First-principles data

Calculations on InGa2Al (P4/mmm) with r2SCAN yield a DOS at the Fermi level of 0.41 per eV per atom. Calculations on HfPdAl (P-62c) with r2SCAN yield a magnitude of e²qQ/h at the Al site of 3.79 MHz and an Al NQR frequency ν_NQR (highest line) of 1.07 MHz. Calculations on Ag2Zn3 (C2/m, monoclinic) with r2SCAN yield an imaginary part of the interband dielectric function at 0.5 eV of 64, an imaginary part of the interband dielectric function at 0.75 eV of 28, an imaginary part of the interband dielectric function at 1 eV of 22, an imaginary part of the interband dielectric function at 1.25 eV of 19, an imaginary part of the interband dielectric function at 1.5 eV of 15 and an imaginary part of the interband dielectric function at 2 eV of 16. Calculations on ScInCrCl6 (C2, monoclinic) with HSE06 yield a calculated band gap of 3.03 eV. Calculations on C2H8Cl2MnN4O2 (Iba2, orthorhombic) with HSE06 yield a calculated band gap of 5.66 eV. With r2SCAN, we obtain for Cu3Co3Te8 (R-3m, rhombohedral) a Drude plasma frequency of 3.13 eV, an rms electron group velocity at EF of 4.65 ×10⁵ m/s, a ρ0 × λ of 24.6 ×10⁻¹⁶ Ω m², a smallest intraband plasma frequency of 3.05 eV, a highest plasma frequency ωp in any direction of 3.18 eV and a figure of merit ρλ along the optimal transport axis of 23.0 ×10⁻¹⁶ Ω m². Calculations on SrLa3Mn3CrO12 (R3, rhombohedral) with r2SCAN+U shifted to the HSE06 gap yield a no(589 nm) of 1.68 and a refractive index nc at 589 nm of 2.46. With r2SCAN+rVV10, we obtain for C13H10BF2N3 (Cc, monoclinic) an average QTAIM charge of C of 0.18 e, an average QTAIM charge of H of 0.13 e, an average QTAIM charge of B of 2.43 e, an average QTAIM charge of N of -1.47 e and an average QTAIM charge of F of -0.86 e.